DFT results

A surface O atom (bonded to 2 Hf; level with the adsorbate-free surface's top heavy atom) beside intact adsorbed SiMe2(NMe2)2 on bare monoclinic HfO2(001) (coverage 0.95 per nm²) was studied in r²SCAN+rVV10 (remark: the surface is metastable, as it has a lower form; a bond of the surface opens), where its min. O-Hf bond distance equals 1.95 Å and its longest O–Hf bond equals 2.03 Å.